First-principles data

CaLa₂O₆V [R3̄] / r²SCAN+U / effective mass of electrons in the (001) plane 9.1 m_e / electron effective mass along [001] 4.8 m_e
AgGaLa₂ [P4/mmm] / DFT (r2SCAN) / magnetic moment on the lanthanum atom 0.11 μ_B
Ag₂AlBa [R3̄m] / DFT (r2SCAN) / ρ × λ (worst axis) 69.2 ×10⁻¹⁶ Ω m²
I₂Pb₃Se₂ [C2/m] / r²SCAN+rVV10 / principal EFG component V_zz at the Se site -5.52 ×10²¹ V/m² / η_Q(Se) 0.42 / principal EFG component V_zz at the I site 13.4 ×10²¹ V/m² / η_Q(I) 0.72 / size of the I NMR quadrupolar coupling C_Q 222 MHz / highest-frequency I NQR line 61.5 MHz
Au₃Sc₄Sn [R3̄m] / DFT (r2SCAN) / imaginary part of the dielectric constant due to interband transitions at 0.5 eV 96 / imaginary part of the dielectric constant due to interband transitions at 0.75 eV 25 / imaginary part of the dielectric constant due to interband transitions at 1 eV 17 / imaginary part of the dielectric constant due to interband transitions at 1.25 eV 13 / imaginary part of the dielectric constant due to interband transitions at 1.5 eV 10 / imaginary part of the dielectric constant due to interband transitions at 2 eV 9.7
MoNbW₁₄ [Cmmm] / DFT (r2SCAN) / density of states at the Fermi level with spin-orbit coupling 0.34 per eV per atom
Ba₆I₃PPt₂ [C2/m] / r²SCAN+rVV10 / per-atom electron population of the occupied Ba(5p) states 6.0 / centre of gravity of the occupied Ba 5p states with respect to the Fermi energy -14.41 eV / per-atom electron population of the occupied Pt(5d) states 9.5 / centre of gravity of the occupied Pt 5d states with respect to the Fermi energy -3.17 eV / per-atom electron population of the occupied P(3p) states 5.0 / centre of gravity of the occupied P 3p states with respect to the Fermi energy -2.05 eV
Bi₁₄Rh₃ [Fddd] / r²SCAN+rVV10 / density of states at the Fermi level 0.43 per eV per atom
K₅NaP₂ [P6₃/mmc] / r²SCAN+rVV10 / hole effective mass in the ab plane 5.9 m_e / m*_h,∥c 4.5 m_e
Co₃F₈Tl₂ [C2/m] / r²SCAN+U+rVV10 / energy separation between the spin-up and spin-down valence band maxima 0.65 eV / opposite-spin conduction band edge above the CBM 0.15 eV
GaPtZn₂ [P6₃/mmc] / DFT (r2SCAN) / ρ × λ (worst axis) 26.3 ×10⁻¹⁶ Ω m²
Hf₂N₃Sc₄Sn₃ [C2/c] / DFT (r2SCAN) / density of states at the Fermi level with spin-orbit coupling 0.33 per eV per atom